Simulation summary

## CH<sub>3</sub>CHCH<sub>2</sub> adsorbed on the Si-terminated NiSi<sub>2</sub>(111) surface
optB88-vdW//rev-vdW-DF2 results
remark: the same calculation in rev-vdW-DF2 missed its lab check on binding energies
harmonic ΔG<sub>ads</sub> at 200 °C, 10 Pa: 0.26 eV
harmonic ΔG<sub>ads</sub> at 300 °C, 10 Pa: 0.53 eV
harmonic ΔG<sub>ads</sub> at 400 °C, 10 Pa: 0.81 eV

## Al(C<sub>2</sub>H<sub>5</sub>)F(ads) → AlF(ads) + C<sub>2</sub>H<sub>5</sub>(ads) on mixed-terminated (Al/Ni) NiAl(110)
RPBE//rev-vdW-DF2 results
remark: this method puts whole depositions too far uphill
ΔE<sub>rxn</sub> (species adsorbed separately): 0.75 eV

## methylated a-SiO<sub>2</sub> representing SiOCH, with surface densities of 2.8 nm⁻² for Si-CH<sub>3</sub> and 1.4 nm⁻² for OH, reaction O-H* + Ru(tmm)(CO)3 → O-Ru(CO)3(tmm·H)* (Ru(tmm)(CO)3 = tricarbonyl(trimethylenemethane)ruthenium) at a full inhibitor layer of butyltrihydroxysilane (bound by Si(nBu)(OH)3 → SiC4H11O3* + H*; 2.8 per nm²), less one molecule per cell,, 1.45 nm² slab cell, gas phase at 10 Pa
transition-state theory on HSE06-D3(BJ)//r²SCAN+rVV10 results
remark: not checked against measurements; a higher saddle may lie on the way; a surface atom is drawn up, over an unknown barrier; an unconfirmed saddle; one patch of a glass that a learned potential made; the slab may have a lower form; with estimated vibrations
Arrhenius activation energy for reaction from the adsorbed state (250 °C): 1.89 eV
log10 of the rate constant from the adsorbed state in s⁻¹ at 250 °C: -5.2
log10 of the reverse rate constant in s⁻¹ at 250 °C: 1.4
log10(forward TOF / s⁻¹) at 250 °C, without the back reaction: -11.8

## beta-Ga2O3 [C2/m], N on O's site next to a vacancy of Ga, charge +3, spin 1/2, on the Ga site with 4 O at a mean 1.84 Å and the O site with 3 Ga at a mean 1.91 Å, about Cs symmetry, nucleus: Ga with 5 O at 1.89 to 2.05 Å, 3.52 Å from the atom with the most spin, mean of 2 alike
PBEsol on HSE06 geometries results
⁶⁹Ga quadrupolar coupling constant C<sub>Q</sub>: 27.5 MHz
Voronoi spin population of the atom: 0.007 electrons

## dissociation of an isolated SiFBrI molecule into SiFI and Br⁻ upon capture of a free electron
ωB97M-V//ωB97X-D3(BJ) results
remark: not checked against measurements
thermochemical threshold at 0 K: -1.27 eV

## Au(C<sub>2</sub>H<sub>4</sub>)⁺ formation from gas-phase AuCl(C<sub>2</sub>H<sub>4</sub>) (e⁻ + AuCl(C<sub>2</sub>H<sub>4</sub>) → Au(C<sub>2</sub>H<sub>4</sub>)⁺ + Cl + 2e⁻)
CCSD(T)//ωB97X-D3(BJ) results
remark: not checked against measurements
thermochemical threshold at 0 K: 11.26 eV

## aqueous cleavage of the In-O bond of [In(OH)3-OSi(OH)3]⁻ (a cluster model of a silicate of In) by H2O2 (keeping its O-O bond), 3 additional explicit waters, etchant concentration 1 mol L⁻¹, via initial coordination of the entering ligand to the metal, not the lowest route located
r²SCAN-D4/SMD//B3LYP-D4 results
remark: this method missed its lab check; the metal has fewer neighbors than in many solids, so may react far more easily than its film; the metal may hold too few waters; ωB97M-V's barriers on metals are below measured ones; forms with a further bridge, which can be much lower, were left out
free energy of activation ΔG<sub>act</sub> (25 °C, max. rise from reactants or any prior minimum): 30.5 kJ mol⁻¹

## amorphous In-Ga-Zn-O (In:Ga:Zn = 3:1:2), Zn atom (bonded to 4 O; 3.71 Å from the defect) at an O vacancy holding one H (charge +1; as H on metal; the missing O was bonded to 3 In and 1 Ga; nearest metals In at 2.0 Å, In at 2.2 Å, In at 2.3 Å, Ga at 2.8 Å and Zn at 3.2 Å)
r²SCAN results
remark: not checked against measurements; a learned potential made the glass; without the cell's charged background, about 0.2 eV higher per unit of positive charge; with the core hole its sign may differ
Zn 1s XPS binding energy shift (initial-state approximation) referenced to the mean of all Zn sites in the defect-free film: -0.04 eV
initial-state chemical shift of the Zn 1s XPS binding energy from the same atom's defect-free value: 0.07 eV

## free-standing h-BN monolayer with one hexagonal ring removed and its 6 rim atoms each terminated with one H, plus one Mo adatom
rev-vdW-DF2 on r²SCAN+rVV10 geometries results
remark: the same calculation in r2SCAN+rVV10 missed its lab check; a lower state that displaces an atom of the sheet isn't counted
binding strength at the deepest site, measured from the isolated atom (positive if bound): 0.33 eV
energy at the most stable site relative to an adatom on the pristine sheet: -0.07 eV

## polar orthorhombic zirconium oxide, Ag<sub>Zr</sub> center, μ<sub>i</sub> = μ<sub>i</sub>(pure element) for every species
r²SCAN with HSE06 band edges results
remark: not checked against measurements
formation energy with the Fermi level at midgap: 10.67 eV
thermodynamically stable charge state at E<sub>F</sub> = E<sub>VBM</sub> + E<sub>g</sub>/2: -2 e

## first transition state in the aqueous oxidation of the Si-Si bond of Si(SiH3)3-SiH3 (a cluster model of silicon) by HO2⁻, 3 further explicit waters, etchant at 1 mol/L, multistep oxidation; at this point: Si-O forms
ωB97M-V/SMD//B3LYP-D4 results
Wiberg bond order between the central Si and the leaving Si: 0.97
central Si atomic charge (IAO): -0.17 e
leaving Si atom charge (IAO): 0.47 e

## gas-phase reaction SiMe2(NH2)2 → SiMe(NH2)2 + Me
r²SCAN-D4//PBE0-D3(BJ) results
bond dissociation enthalpy at 298 K: 357.1 kJ mol⁻¹